InAlPSb (P2221) by hybrid DFT (HSE06) => computed lowest direct bandgap 0.947 eV, directionally averaged hole effective mass (harmonic mean) 0.183 m_e, G_H 33.43 GPa, isotropic Young's modulus in the Voigt–Reuss–Hill (VRH) scheme 85.04 GPa, Poisson's ratio (Voigt–Reuss–Hill average) 0.272, empirical Vickers hardness estimate 5.048 GPa
monoclinic magnesium tetraphosphide (P2_1/c), at 7.5 GPa by hybrid DFT (HSE06) => computed lowest direct bandgap 1.003 eV
VBiO5 (C2/c), +1.5% biaxial strain in the (001) plane by AM05+U => computed lowest direct bandgap 1.023 eV
trigonal ordered Cd0.25Hg0.25Zn0.5Se (P3m1), +4.5% shear, axes [11-20] and [1-100] by DFT-PBEsol (remark: doubtful: the gap is so narrow that the bands may be crossed or inverted) => computed lowest direct bandgap 0.038 eV
orthorhombic Cs4AgI3 (Cmmm) by AM05 => computed lowest direct bandgap 2.378 eV
CuBC4N4 (P-43m), +2.4% biaxial strain in the (111) plane, other dimensions held by HISS => computed lowest direct bandgap 5.544 eV
tetragonal bismuth oxyselenide (I4/mmm), +2.4% shear, axes [100] and [001] by hybrid DFT (HSE06) => computed lowest direct bandgap 2.128 eV
rhombohedral LiAgPb2I6 (R3) by DFT (LDA) => computed lowest direct bandgap 2.252 eV
rhombohedral ordered In0.5Al0.5P0.75As0.25 (R3m), ε_[0001] = +1%, uniaxial by DFT (r2SCAN) => computed lowest direct bandgap 1.391 eV
GaBNAs (P-6m2), -1% biaxial strain in the (0001) plane by evGW@r2SCAN => computed lowest direct bandgap 0.584 eV
tetragonal copper aluminum diselenide (P4_2/m) by RS-DDH => computed lowest direct bandgap 4.438 eV [measured: CuAlSe2 (I-42d): band gap = 2.7 eV]
tetragonal BeAg2TiS4 (I-42m), ε_[100] = -2%, uniaxial by hybrid DFT (HSE06) => computed lowest direct bandgap 2.261 eV, strain energy 1.006 meV/atom, uniaxial tensile stress (negative in compression) -0.776 GPa